Computed values

1. α-cristobalite SiO2(101) with 4.9 single silanols per nm², reaction O-TaCl2(OH)2* + H2O → O-TaCl(OH)3* + HCl (co-reactant's ligand exchange; following O-H* + TaCl5 → O-TaCl4* + HCl and then O-TaCl4* + H2O → O-TaCl3(OH)* + HCl and then O-TaCl3(OH)* + H2O → O-TaCl2(OH)2* + HCl; the grafted Ta is bonded to one O and one OH of the surface), 1.63 nm² cell: transition-state theory on rev-vdW-DF2//r2SCAN+rVV10 (remark: r2SCAN+rVV10 missed its lab check on barriers; the products lie above the transition state; the saddle may be that of another motion) decadic logarithm of the rate of passage over the barrier (s⁻¹ per empty site) starting from gas at 1 Torr and 100 °C 1.7, decadic logarithm of the rate of passage over the barrier (s⁻¹ per empty site) starting from gas at 1 Torr and 200 °C 1.8, decadic logarithm of the rate of passage over the barrier (s⁻¹ per empty site) starting from gas at 1 Torr and 300 °C 1.9, decadic logarithm of the rate of passage over the barrier (s⁻¹ per empty site) starting from gas at 1 Torr and 400 °C 1.9, log10(k_f/s⁻¹) at 100 °C starting from the adsorbed pre-reaction complex 3.2, log10(k_f/s⁻¹) at 200 °C starting from the adsorbed pre-reaction complex 5.3